When gaseous MoCl2(NCMe)2 (name: bis(acetonitrile)dichloromolybdenum) is calculated with G0W0@ωB97X-D3(BJ)//ωB97X-D3(BJ) (remark: not checked against measurements), the IE of occupied level 13, numbered from the top with degenerate levels merged is 15.2 eV, the IE of occupied level 14, numbered from the top with degenerate levels merged is 16.4 eV, the IE of occupied level 15, numbered from the top with degenerate levels merged is 16.8 eV, the IE of occupied level 16, numbered from the top with degenerate levels merged is 18.2 eV, the IE of occupied level 17, numbered from the top with degenerate levels merged is 22.1 eV and the IE of occupied level 18, numbered from the top with degenerate levels merged is 25.7 eV.